Computed values

interstitially O-doped asymmetric Σ75 52.2° (3 -4 0)/(2 -11 10) GB of CsCl-type RuAl, site ranked 16 of 127 from the most stable by a learned potential, 0.75 solute atoms per nm² by r2SCAN + Landauer transport (remark: this method missed its lab check on pure metals' clean boundaries) → impurity-induced excess boundary resistance (resistance × area) 0.046 fΩ m², AR 1.39 fΩ m², mean reflection coefficient for electrons arriving from the (3 -4 0) grain 65.3 %, mean reflection coefficient for electrons arriving from the (2 -11 10) grain 65.4 %, Landauer G/A 0.4713 ×10¹⁵ S/m²
Cl at the Σ5 (210)[001] symmetric tilt grain boundary in fcc Cu, substituting for Cu, 1.17 solute atoms per nm² by r2SCAN + Landauer transport (remark: this method missed its lab check on pure metals' clean boundaries; may not be converged) → impurity-induced excess boundary resistance (resistance × area) 0.176 fΩ m², AR 0.317 fΩ m², ⟨R⟩, average electron reflection probability 26.8 %, Landauer G/A 0.8470 ×10¹⁵ S/m²
substitutional Ni on the Al site at the Σ5(210)[001] symmetric tilt grain boundary of CsCl-type NiAl, 1.36 solute atoms per nm² by PBEsol + Landauer transport (remark: the same calculation in r2SCAN missed its lab check on pure metals' clean boundaries; may not be converged) → impurity-induced excess boundary resistance (resistance × area) 0.058 fΩ m², AR 0.841 fΩ m², ⟨R⟩, average electron reflection probability 46.2 %, Landauer G/A 0.5500 ×10¹⁵ S/m²
Ni at the symmetric tilt GB in hcp Ru with boundary plane (10-12) and tilt axis [1-210], substituting for Ru, 5.84 solute atoms per nm² by r2SCAN + Landauer transport (remark: this method missed its lab check on pure metals' clean boundaries; may not be converged) → impurity-induced excess boundary resistance (resistance × area) -0.081 fΩ m², AR 0.463 fΩ m², ⟨R⟩, average electron reflection probability 44.7 %, Landauer G/A 0.9646 ×10¹⁵ S/m²
Ti substituting for Si at the (011) twin boundary in C54 TiSi2, 0.88 solute atoms per nm², with a the shortest axis and c the longest by r2SCAN + Landauer transport (remark: this method missed its lab check on pure metals' clean boundaries; may not be converged) → impurity-induced excess boundary resistance (resistance × area) 0.247 fΩ m², AR 1.07 fΩ m², ⟨R⟩, average electron reflection probability 39.7 %, Landauer G/A 0.3691 ×10¹⁵ S/m²
B at the Σ5 (310)[001] symmetric tilt grain boundary in bcc Mo, interstitial, 3.19 solute atoms per nm² by PBEsol + Landauer transport (remark: the same calculation in r2SCAN missed its lab check on pure metals' clean boundaries; the solute changed the boundary's structure) → impurity-induced excess boundary resistance (resistance × area) 0.261 fΩ m², AR 0.897 fΩ m², ⟨R⟩, average electron reflection probability 53.2 %, Landauer G/A 0.5931 ×10¹⁵ S/m²
B impurity in a Σ5(001) twist boundary of FCC Rh, interstitial, 2.77 solute atoms per nm² by PBEsol + Landauer transport (remark: the same calculation in r2SCAN missed its lab check on pure metals' clean boundaries; the solute changed the boundary's structure; the functionals differ widely on the added resistance; may not be converged) → impurity-induced excess boundary resistance (resistance × area) 0.014 fΩ m², AR 0.435 fΩ m², ⟨R⟩, average electron reflection probability 50.7 %, Landauer G/A 1.165 ×10¹⁵ S/m²